When Hf-site Ti (TiHf) in monoclinic HfO2 (net spin 1 μB at charge -1 and 2 μB at charge -2) is calculated with r²SCAN (remark: the host also self-traps holes; such values missed their lab check), the 0 K emission peak width (FWHM) for capture of a VBM hole by the -2 charge state is 0.51 eV.

We ran r²SCAN on an extra Ir atom in amorphous Si3N4 (charge +3, mean over cells' lowest sites) (remark: this method missed its lab check; a learned potential made the glass; charge or spin leaves the guest in some cells; an electronic state is unsure; the guest binds to a flaw of the glass in some cells) and found that its nearest-neighbor distance of Ir is 1.98 Å.

When the ligand transfer O* + NbF5 → O-NbF4* + F*, which hands F to a top Ga atom (originally bonded to 3 O) on adsorbate-free β-Ga2O3(010) (1.37 nm² cell) is calculated with r2SCAN+rVV10 (remark: the saddle may be that of another motion; the surface is metastable, as it has a lower form), the fluorine-gallium distance in the transition-state geometry, for the bond that forms is 1.80 Å, the niobium-oxygen distance in the transition-state geometry, for the bond that forms is 1.96 Å, the niobium-fluorine distance in the transition-state geometry, for the bond that breaks is 2.72 Å and the ν_imag of the transition state (lower bound) is 56 1/cm.

When the aqueous cleavage of the Si-O bond of Si(OH)2-O in the ring Si(OH)2O(SiH2O)2 (a cluster model of strained SiO2) by water (3 further explicit waters, in pure water, associative path) is calculated with ωB97M-V/SMD//B3LYP-D4 (remark: this method missed its lab check; in ωB97M-V/SMD it lies below a neighboring minimum, so is no barrier from that side), the free energy of the second transition state (2 hydrogen transfers) with respect to the isolated reactants at 25 °C is 79.2 kJ/mol and the free energy of the third transition state (Si-O bond breaking with hydrogen transfer) with respect to the isolated reactants at 25 °C is 80.1 kJ/mol.